Computed values

P-doped ZnTe (10^16.05 cm⁻³) grown at 575 °C with an anion share of 1 by VASP (PBEsol with hybrid band edges) (remark: an upper limit) → log10 of the compensating charge per cm³ 12
4H-SiC with aluminum doping of 10^17 cm⁻³ for a growth temperature of 1400 °C and an anion share of 1 by our DFT code (r²SCAN) (remark: an upper limit) → log10 of the compensating charge per cm³ 12
MgNb3O3 (Pm-3m) by r²SCAN → density 7.05 g/cm³, cohesive energy 5.89 eV/atom, states at Fermi level 0.623 per eV per atom
IrGaSn (P4/nmm) by r²SCAN → volume 19.2 Å³/atom
zinc-doped GaP with a dopant concentration of 10^17.45 cm⁻³, annealed at 550 °C after growth at 550 °C, an anion share of 0.8 and a hydrogen partial pressure of 10^−1 bar by VASP (PBEsol) → log10 of the holes per cm³ 17.40, supersaturation -0.574 eV
HgSeSO<sub>7</sub> (Pc) by HSE06+D3 → energy of formation -0.79 eV/atom
Zn-doped GaAs (10^16 cm⁻³) grown at 850 °C with an anion share of 0.45 by our DFT code (r²SCAN) (remark: in holes, at the solubility limit) → log10 of the doping limit per cm³ 20.60
ThNF (R-3m) by TASK → calculated excess of the least direct gap over the band gap in TASK 0.00 eV
RaAl2Ge2 (I4/mmm), (103) surface by r²SCAN → surface energy 0.55 J/m2
SrGaO(BO<sub>3</sub>) (Pccn) by HSE → calculated least direct gap 5.74 eV
UCoSb<sub>2</sub> (P4/nmm) by r²SCAN (remark: the magnetic order is undecided) → largest atomic moment 2.34 μB, magnetisation 0.13 T, size of the spin polarisation at Fermi level 34 %, lead of parallel spins over the best other order -73 meV per magnetic atom
LaCe (P4/nmm), (001) surface plane by GGA-PBE → surface energy 0.63 J/m2
Mo<sub>2</sub>Ga<sub>3</sub>B<sub>2</sub> (Cmmm) by r²SCAN+rVV10 → energy of formation -0.13 eV/atom
ZrGeAs (P4/nmm), (001) surface by PET-MAD → transition-state energy for splitting H2 by a learned potential, which relaxed the structures 0.85 eV, adsorption energy of whole H2 by a learned potential, which relaxed the structures -0.06 eV, energy of H2's fragments side by side by a learned potential, which relaxed the structures -0.30 eV
LiTl<sub>2</sub>InCl<sub>6</sub> (Fm-3m) by r²SCAN+rVV10 → mean electron mass 0.56 m_e
CaPd6Sn (P4/mmm) by r²SCAN → volume 16.6 Å³/atom